Computed values

layered hexagonal AlN alloyed with In (33.3% of the cation sublattice), flat layers imposed, on a wurtzite-phase (0001) template at +1% epitaxial strain, single quasirandom Al32In16N48 supercell / r2SCAN (remark: the same calculation in HSE06 missed its lab check) / theoretical E_gap (counting any defect levels) 2.17 eV